Calculated properties

H-terminated Si(100)-(2×1), one H per dimer atom, etch step (*Ge)(*Si)(*SiH)SiF + HF(g) + H2O(g) → (*Ge)(*Si)SiF2 + *SiH2 + H2O(g) (HF breaking the Si-Si dimer bond, with H2O as the proton's relay; Ge in place of one of the site's Si neighbours), 1.18 nm² cell / transition-state theory on rev-vdW-DF2//r2SCAN+rVV10 (remark: r2SCAN+rVV10 missed its lab check on barriers) / log10 of the first-order rate constant in s⁻¹ for reaction of the adsorbed reactant at 250 °C 2.2 / log10 of the first-order rate constant in s⁻¹ for reaction of the adsorbed reactant at 600 °C 6.1
amorphous SiO2 with 4.1 OH per nm², etch step (*O)2Si(OH)2 + HF(g) + HF(g) → (*O)2SiF(OH) + HF(g) + H2O(g) (HF replacing OH, with a second HF as the proton's relay), at a site where one Si atom starts bonded to O at 1.60, O at 1.63, O at 1.64, O at 1.64 Å, 1.45 nm² cell / transition-state theory on HSE06-D3(BJ)//r2SCAN+rVV10 (remark: r2SCAN+rVV10 missed its lab check on barriers; a higher saddle may lie on the way; one patch of a glass that a learned potential made; one site of one small amorphous model; the products lie above the transition state; the surface is metastable, as it has a lower form) / log10 of the first-order rate constant in s⁻¹ for reaction of the adsorbed reactant at 25 °C -2.1 / log10 of the first-order rate constant in s⁻¹ for reaction of the adsorbed reactant at 250 °C 3.9 / log10 of the first-order rate constant in s⁻¹ for reaction of the adsorbed reactant at 600 °C 7.1
Ge(111), with one H on each top Ge atom, etch step (*Ge)GeH2Cl + HF(g) + H2O(g) → *GeH + GeH2ClF(g) + H2O(g) (HF breaking the last Ge-Ge back bond, with H2O as the proton's relay), 1.25 nm² cell / transition-state theory on rev-vdW-DF2//r2SCAN+rVV10 (remark: r2SCAN+rVV10 missed its lab check on barriers; a barrierless path may exist) / base-10 logarithm of the first-order rate constant in s⁻¹ for reaction of the adsorbed reactant at 25 °C -13.3 / base-10 logarithm of the first-order rate constant in s⁻¹ for reaction of the adsorbed reactant at 250 °C -3.1 / base-10 logarithm of the first-order rate constant in s⁻¹ for reaction of the adsorbed reactant at 600 °C 2.3
amorphous Si3N4 with 4.3 NH2 and 4.3 NH per nm², etch step (*N)3SiF + HCl(g) → (*N)2SiClF + *NH (HCl breaking the Si-N back bond), at the Si that starts bonded to F at 1.60, N at 1.73, N at 1.76 and N at 1.78 Å, whose 1.73 Å bond breaks, 1.16 nm² cell / transition-state theory on HSE06-D3(BJ)//r2SCAN+rVV10 (remark: r2SCAN+rVV10 missed its lab check on barriers; a higher saddle may lie on the way; a lower path may exist; a proton is already shared or passed in the adsorbed state; its edge-sharing tetrahedra may be unusually reactive; one patch of a glass that a learned potential made; one site of one small amorphous model; the surface is metastable, as it has a lower form) / base-10 logarithm of the first-order rate constant in s⁻¹ for reaction of the adsorbed reactant at 25 °C -15.7 / base-10 logarithm of the first-order rate constant in s⁻¹ for reaction of the adsorbed reactant at 250 °C -3.6 / base-10 logarithm of the first-order rate constant in s⁻¹ for reaction of the adsorbed reactant at 600 °C 2.9